SnGe2O6 (space group C2) by r2SCAN meta-GGA → VRH shear modulus G 16.17 GPa, VRH Young's modulus 41.46 GPa, Poisson's ratio (Hill) 0.282, polycrystalline longitudinal elastic wave velocity vl 3.434 km/s, polycrystalline transverse sound velocity 1.893 km/s, elastic-constant Debye temperature TD 256.3 K
Sn2SiGe3 (space group Cm) by GFN1-xTB (tight binding) → bulk modulus K 67 GPa
manganese oxide (MnO) (space group R-3m), v_{Mn}⁰, 28-atom cell by DFT-LDA → total spin moment per cell 3 μB, maximum local spin moment 4.618 μB
ordered HfTa0.5Nb0.5N2 (space group P3m1), Sb_{Ta}, 1 in 4 by DFT (PBE) → lattice parameter along the a axis 3.091 Å, c-axis length 11.06 Å, average of the 6 shortest interatomic distances from the doping site 2.408 Å, ΔV_atom/V_atom 2.299 %
(11-20)-oriented 15R-ZnS surface (space group R3m), 7.7 Å film by MACE-MPA-0+D3(BJ) (machine-learned potential) → surface energy γ 0.68 J/m^2
ordered Sn0.5Si2.5C (space group P-42m) by DFT (PBE) (remark: doubtful: the cell and its end members may not have kept one structure) → energy of mixing ΔE_mix (reference states: Sn3Si5 and Si5C3, both in space group P-43m) 236.8 meV per atom
ordered W0.5Mo0.5Se0.5Te1.5 (space group P3m1), Mo_{Te}⁰ (site 2 of 3), 24-atom cell, from the pure elements by DFT (PBE) (remark: doubtful: it includes the strain energy of another functional's geometry) → ΔEf 3.40 eV
Lu4Sb3P (space group Pm-3m), Zr substituting for Lu (next to 6 Sb), 1 in 16 by DFT (PBEsol) → lattice parameter along the a axis 5.860 Å, average of the 6 shortest interatomic distances from the doping site 2.897 Å, ΔV_atom/V_atom -0.904 %
ZrOS (space group P213) by revPBE (remark: doubtful: it includes the strain energy of another functional's geometry) → ΔHf -2.39 eV/atom
ordered Hf0.5Zr0.25Ti0.25N (space group P2/m), W_{Ti}, 1 in 4 by SCAN → electronic density of states near the Fermi level (within about 0.4 eV) 0.346 states/eV per atom
WSSe, S_{W}⁰ in a sheet, 36-atom cell by DFT (PBE) → geometric thickness (center to center of the outermost atoms) 3.391 Å, average outward displacement of the defect's nearest neighbors 0.073 Å, maximum host-atom displacement Δr_max 0.186 Å
intermetallic TaTiRu2, thin (110)-oriented layer, about 9 Å thick by DFT (PBE) → workfunction 4.56 eV